Calculated properties

With PBEsol, we obtain for the (010) surface plane of ZnCd₂S₂Te in Imm2, No. 44 (slab thickness = 8.4 Å) an electron affinity (EA) of 4.18 eV. Calculations on a neutral In_Cd center in In₂CdSe₄ in I4̄2m, No. 121 (supercell of 28 atoms) with r2SCAN yield a theoretical widest gap in the density of states around EF of 1.183 eV and a theoretical occupied-unoccupied gap of 0.000 eV. Measurements on undoped In2CdSe4 (α, P-42m) find a band gap of 1.55 eV (indirect, photoconductivity). Calculations on FeCo7 in P-6m2 with r2SCAN yield a V/N of 10.8 Å^3/atom. With r2SCAN, we obtain for the (001) surface plane of AgAu₅Pd₆ in P2/m, No. 10 (slab thickness = 20.6 Å) a density of states N(E) averaged over approximately EF ± 0.2 eV of 0.584 states/eV per atom. With PBEsol+SOC, we obtain for a (001)-oriented slab of Co₃Fe₄ (~10 Å thick ({100} of the parent cubic lattice), outermost Fe replaced by Ru) a net spin moment of 1.83 μB/atom. With rVV10, we obtain for a sheet of AuAlClBr3 in P1 (2 layers) (remark: doubtful) an electron affinity (EA) of 4.54 eV. With r2SCAN, we obtain for a Be_Si center (site 1 of 5) in SiC in P3m1, No. 156 (20% Be-doped) a R at 589 nm of 28.42 %, a refractive index at a wavelength of 589 nm of 1.376, an extinction coefficient at 589 nm of 1.430, a refractive index at a wavelength of 193 nm of 3.300 and an extinction coefficient at 193 nm of 1.020. With mBEEF, we obtain for Hg substituting for Ag in AgCd2InSe4 in I-42m (1 in 4) a theoretical widest gap in the density of states around EF of 0.588 eV and a theoretical occupied-unoccupied gap of 0.000 eV.